{"formula": "missing oxygen atom with 2 added hydrogen atoms near the interface of SiO2 with the polar faces of GaN", "case": "interface 2, GaN (000-1) (N face)/amorphous SiO2, d = 1.4 Å into the SiO2", "xc": "HSE06", "remark": "one site in one model; includes a wider rearrangement of the stack; not checked against measurements", "binding energy (positive if bound) relative to 2 separate atoms of interstitial H 3.9 Å into the amorphous SiO2 (Fermi level at mid-gap of GaN) [eV]": -2.70}